Computed values

crystal  space group  functional  remark  enthalpy of formation [eV/atom]
Cs3Li2Cl5  Imm2  AM05  -  -2.03
RbK2NaBr4  P2/m  DFT-HSE06  -  -1.86
Pd3AlGa2O6  C2/m  vdW-DF-cx  doubtful: it includes the strain energy of another functional's geometry  -1.64
Ta2NbN3  Ima2  optB88-vdW  doubtful: it includes the strain energy of another functional's geometry  -1.36
Ba2Ag2AsBi  P-6m2  DFT (LDA)  doubtful: it includes the strain energy of another functional's geometry  -0.69
LaAgMg3In2  P-4m2  PET-OMAD-S (machine-learned potential)  -  -0.24
Pb4Ge2SeTe5  P3m1  DFT-PBEsol  -  -0.28
HfZrPtTe5S  Cm  vdW-DF-cx  doubtful: it includes the strain energy of another functional's geometry  -0.70
BeZn4S5  I-4m2  DFT-HSE06  -  -0.99
TiNbMo3  R3m  LAK  -  -0.12
KTlCl4  I41/a  DFT-r2SCAN  -  -1.37
BaSrSnS4  Ama2  BEEF-vdW  -  -1.55